r2SCAN molecular dynamics run on non-crystalline Si3N4 with NH2 and NH, rearranged, then with added HCl at an areal density of 3.4 nm⁻², recoil ejection of NH3 from the surface, single trajectory, recoil energy 4.206 eV, whole NH3 group kicked along the outward surface normal, 1 N–Si bond to the surface, group's N atom 2.00 Å below the topmost atom, 1.16 nm² cell, 0 K (remark: may be off, as the trajectory didn't conserve energy well; a learned potential made the glass) finished: m(NH3) within the atomic spheres at t = 8.12 fs = 0.00 μ_B, m(NH3) within the atomic spheres at t = 18.6 fs = 0.00 μ_B, m(NH3) within the atomic spheres at t = 32.1 fs = 0.00 μ_B, m(NH3) within the atomic spheres at t = 50.1 fs = 0.00 μ_B, m(NH3) within the atomic spheres at t = 74.02 fs = 0.00 μ_B, m(NH3) within the atomic spheres at t = 98.02 fs = 0.00 μ_B